First-principles data

Q: What does harmonic transition-state theory on r2SCAN+rVV10//rev-vdW-DF2 give for HCOOH* → HCO* + OH* on Ru(10-15) precovered with 8.9 O atoms/nm² (in-plane cell area 1.35 nm²) (remark: the same calculation in rev-vdW-DF2 missed its lab check on clean surfaces' barriers; the layer rearranges into a higher form than its reference, and a lower one may exist; the barrier may be too high, as the path starts above the reactants' lowest state; the search may have missed a lower arrangement of the layer)?
A: The lg(k_rev/s⁻¹) at 300 °C, site-normalised, unit coverages is 3.1.

Task: estimate the ωB97M-V/SMD//B3LYP-D4 result for the reaction of H3PO4 with In(OH)2(H2O)–SbH2 (model compound for InSb) that cleaves the In–Sb linkage in aqueous solution (with 3 extra explicit water molecules and 1 M etchant, route where the new group first attaches to the metal) (remark: this method missed its lab check; includes the metal's uptake of water; the metal may hold too few waters).
Answer: E_el(product complex) − E_el(separated reactants) -78.8 kJ/mol

Q: What does DFT-PBEsol give for the band of the Hf-O stretch of OH bonded to Hf (mixed with the motion of the slab's own bonds; the highest in wavenumber of 3 such; one mode per cell) at the reacting site before the step Hf-O-H* + InMe3 → Hf-O-InMe2* + CH4 (earlier: HfCl4 binds at O-H and loses Cl as HCl, then H2O replaces the grafted group's Cl with OH, releasing HCl (three times)) on hydroxylated α-cristobalite SiO2(101) (single silanols, 4.9 OH/nm²) (in-plane cell area of 1.6 nm²) (remark: not checked against measurements; less sure, as it couples to atoms that were held; rough, from few k-points)?
A: The IR intensity per cell summed over both in-plane directions is 100 km/mol.

Task: estimate the harmonic transition-state theory on r2SCAN+rVV10//rev-vdW-DF2 result for dissociation of adsorbed O2 into 2 adsorbed O on Rh(111) precovered with 1.3 hexafluoroacetylacetonate per nm² (1.57 nm² cell, hfac: hexafluoroacetylacetonate) (remark: the same calculation in rev-vdW-DF2 missed its lab check on clean surfaces' barriers; any barrier to entering the layer is left out; the slab's lower magnetic state isn't used).
Answer: log10 of the reactive sticking probability at 300 °C, assuming no blocking by the layer 0.0

Q: What does HISS give for defect complex of an oxygen vacancy and an added hydrogen atom near the a-HfO2/a-SiO2 heterointerface (2.0 Å deep in a-HfO2, measured from interface 1) (remark: one site in one model; a metastable level in HSE06; the passivant doesn't stay bonded at the defect; a nearby site is lower; a lower state of another sort isn't counted; includes a wider rearrangement of the stack; the same calculation in HSE06 missed its lab check)?
A: The +3/+2 trap level above the valence band edge of amorphous HfO2 is 4.68 eV.

Q: What does r2SCAN on r2SCAN+rVV10 geometries give for reacted ZnEt2 (split into C2H5Zn (on Ge) and C2H5 (on Si)) on pristine Si0.5Ge0.5(100) with buckled dimers in a p(2×2) arrangement (coverage = 0.82/nm2) (remark: one random arrangement of the alloy; other products may be lower)?
A: The ΔE_vac relative to the adsorbate-free surface is -0.58 eV.

Q: What does r2SCAN+rVV10 give for a free-standing (100) film of 7 cation layers cut from tetragonal (P42/nmc) Hf0.5Zr0.5O2 (indexed on a 3.6 × 3.6 × 5.2 Å cell, Hf and Zr in alternate planes, bare) (remark: not checked against measurements; it may have no barrier to the lower form; only metastable)?
A: The σ_surf along the 5.18 Å cell vector (tension-positive convention) is 0.22 N/m, the surface stress τ transverse to the 5.18 Å unit-cell edge (τ > 0 tensile) is 8.67 N/m and the absolute in-plane shear surface stress parallel to the 5.18 Å cell edge is 0.26 N/m.

Q: What does ωB97M-V/SMD//B3LYP-D4 give for the second intermediate along the pathway by which HF breaks the Ga–Sb bond of GaCl2(H2O)-SbH2 (a cluster representing GaSb) in water (3 further explicit waters, etchant at 1 mol/L, a path on which the metal first binds the new group; at this point: with the bond whole and a new group other than water on the metal)?
A: The Ga-Sb WBO (bond to leaving group) is 0.28, the IAO partial charge of the central Ga is 0.99 e, the q_IAO(leaving Sb) is 0.46 e and the WBI(Ga–F, new bond) is 0.47.

Task: estimate the ωB97M-V/SMD//B3LYP-D4 result for aqueous H2O2 with NH3 oxidizing the Ge-Ge bond of the germanium model cluster Ge(OH)3-GeH3 (nonconcerted oxidation, 3 additional explicit H₂O, 1 M preformed etchant complex) (remark: this method missed its lab check).
Answer: Gibbs energy change ΔG for forming the prereaction complex from the separated reactants at 25 °C 23.5 kJ/mol, Gibbs energy of activation for TS1 measured from the separated reactants (Ge-O formation and H transfer, 25 °C) 42.0 kJ/mol, G(adduct intermediate) − G(separated reactants) at 25 °C 36.8 kJ/mol and Gibbs energy ΔG of the post-reactive complex relative to the reactants at infinite separation (25 °C) -336.9 kJ/mol

Q: What does r2SCAN with HSE06 band edges + a hydrogenic model with r2SCAN's band mass give for beryllium replacing aluminum in ordered Ga0.75Al0.25P in P-43m, No. 215 (ordered alloy, at the chemical-potential limit that minimizes the defect formation energy, μ_Be = -0.23 eV and μ_Al = -1.01 eV referenced to the elements) (remark: not checked against measurements)?
A: The E_f(q = 0, E_F = E_VBM) is 1.01 eV.

Task: estimate the HSE06//r2SCAN+rVV10 result for 4H-SiC(000-1) with each top C singly capped by H, 6.1 H per nm² of which are replaced by I (surface area of 0.98 nm² per cell) (remark: on the hexagonally stacked one of this polytype's two terraces; r2SCAN+rVV10 missed its lab check on level shifts).
Answer: E_VBM − E_vac for the upper half of the slab -5.11 eV and E_LUMO − E_vac for the upper half of the slab -2.47 eV

Task: estimate the LAK on r2SCAN geometries result for V-doped 4H-SiC (P6₃mc, 1.3×10²¹ cm⁻³, 2.78% of C sites substituted) (neutral charge state, periodic dopant images, hexagonal site coordinated by 4 Si, cell held at the pristine r2SCAN lattice, point symmetry m (Cs), SOC neglected) (remark: not checked against measurements; another form is close in energy, and other methods may prefer it; one dopant per cell can't show mixed charge states).
Answer: host-band free-carrier density normalised to the dopant density 0.00